First-principles data

## TaNi6As (P4/mmm)
HSE results
calculated Eg: 0.00 eV

## tetragonal Cu2In2O2SSe (No. 99), on the lattice of Cu2Bi2O2SSe
HSE06+D3(BJ) results
calculated Eg: 0.00 eV

## triclinic C12H14N4O6Cd (No. 2)
evGW0@r2SCAN results
calculated Eg (direct): 5.755 eV

## trigonal ScBiGa2O6 (No. 147)
mBEEF results
calculated Eg (direct): 2.967 eV

## rhombohedral Bi2S2Se (No. 160)
PET-OMAD-S+D3(BJ) (machine-learned potential) results
average volume per atom: 24.9 Å3/atom

## tetragonal Co2WAl3 (No. 115)
SCAN+rVV10 results
D(E) averaged from about 0.2 eV below to about 0.2 eV above EF: 0.887 states/eV per atom

## cubic Lu2Pb2O7 (No. 227)
rSCAN results
calculated Eg (direct): 1.355 eV

## monoclinic Y2Pt6Al (No. 12), +0.75% biaxial strain in the (001) plane
r²SCAN results
average volume per atom: 18.1 Å3/atom

## orthorhombic GaScBi2 (No. 40)
GGA-PBEsol results
ρ_calc: 7.925 g/cm3
mean nearest-neighbour distance: 2.765 Å
a-axis lattice constant: 8.811 Å
lattice parameter b: 10.84 Å
c-axis length: 9.350 Å
mean Sc-site bond distance (CN = 4): 3.008 Å

## tetragonal Ti4N5 (No. 87), +1.8% shear strain between [110] and [001]
GGA-PBEsol results
calculated Eg: 0.00 eV

## tetragonal ZrNi2SiGe (No. 107)
TM results
D(E) averaged from about 0.4 eV below to about 0.4 eV above EF: 0.629 states/eV per atom

## Mo3B4 (Immm)
r²SCAN results
average volume per atom: 9.6 Å3/atom

## monoclinic AlBiO3 (No. 12), on the lattice of ScBiO3
WC results
direction-averaged hole mass mh (harmonic mean): 1.800 m_e

## AgCN (R3m)
r2SCAN+D3(BJ) results
remark: doubtful: it relaxed to a cell whose proportions differ from the given one's by over 8%
calculated Eg: 3.12 eV

## trigonal BeMn2Se2Te (No. 156)
MACE-MPA-0 (machine-learned potential) results
remark: not the ground state
C44: 14.33 GPa
Poisson's ratio from the Hill-averaged bulk and shear moduli: 0.327
polycrystalline longitudinal sound velocity: 4.025 km s⁻¹
isotropic aggregate VS: 2.043 km s⁻¹
Debye temperature from elastic constants: 232.2 K

## tetragonal CoPtNi3Al5 (No. 107), +3% biaxial strain in the (001) plane, other dimensions held
GGA-PBEsol results
D(E) averaged from about 0.4 eV below to about 0.4 eV above EF: 0.537 states/eV per atom
strain energy: 23.16 meV/atom
mean in-plane stress σ∥ (positive = tensile): 9.574 GPa

## GaBN2 (P-6m2)
rev-vdW-DF2 results
remark: doubtful
direction-averaged hole mass mh (harmonic mean): 0.516 m_e

## trigonal In2Hf3N4 (No. 164)
GGA-PBEsol results
D(E) averaged from about 0.2 eV below to about 0.2 eV above EF: 0.226 states/eV per atom

## PbTaNO2 (P4mm)
TASK results
direction-averaged hole mass mh (harmonic mean): 0.414 m_e

## monoclinic Li2Ga2S3Te (No. 5)
LDA results
me*: 0.32 m_e

## hexagonal LaGa2 (No. 191), +1% uniaxial strain along [1-100]
HISS results
wavenumber of the lowest-lying optical phonon at the Brillouin zone centre (negative if imaginary): 71.97 cm-1

## rhombohedral FeZnPb2O6 (No. 146), +1.5% uniaxial strain along [0001]
HSE results
calculated Eg: 0.00 eV

## monoclinic Ca2Hf2ZrO8 (No. 12)
r²SCAN results
enthalpy of formation: -3.69 eV per atom

## hexagonal ScSeF (No. 186)
GGA-PBEsol results
direction-averaged hole mass mh (harmonic mean): 0.772 m_e
Voigt–Reuss–Hill shear modulus: 37.65 GPa
polycrystalline Young's modulus (Hill): 98.26 GPa
C11: 137.0 GPa
C12: 59.97 GPa